At the r2SCAN meta-GGA level, NaBe4NbO7 (sodium beryllium niobium oxide) (P6_3mc, no. 186) shows a volumetric mass density of 3.83 g/cm3, an E_hull (compound itself excluded from the hull) of 22 meV per atom and a cohesive energy E_c of 6.12 eV atom⁻¹.
According to HSE06, with r2SCAN's spin-orbit correction, Ca3LaH9 (calcium lanthanum hydride) (P-3m1, no. 164) (wavelength: 450, thickness: 1000, diameter: 30, bias: 2, gap: HSE06, bands: semilocal) has a calculated photodiode band gap of 1.60 eV.
At the r2SCAN meta-GGA level, ZrNbO4 (zirconium niobium oxide) (C2/m, no. 12) shows an E_f of -3.16 eV atom⁻¹.
According to r2SCAN meta-GGA, K2Ti5N7 (potassium titanium nitride) (R-3m, no. 166) has a net magnetization of 0.00 μB/atom.
At the r2SCAN meta-GGA level, Pt2Nb4N3 (platinum niobium nitride) (P-3m1, no. 164) shows a modulus of rigidity (G) of 89 GPa and a Young modulus of 242 GPa.
At the derived from HSE06, and from the study of a defect (r2SCAN, against HSE06's band edges) level, interstitial H in CdHfO3 (Pnma) shows an energy of formation of singly positively charged hydrogen with the Fermi energy at the hydrogen donor level of 1.98 eV.
According to r2SCAN meta-GGA, the (100) face of ordered Hf0.25Ti0.75N (I4/mmm, no. 139) has a specific surface energy of 1.49 J m⁻².
According to r2SCAN meta-GGA, K4Mg3BeTe4Cl4 (P1, no. 1) has a net magnetization of 0.00 μB/atom.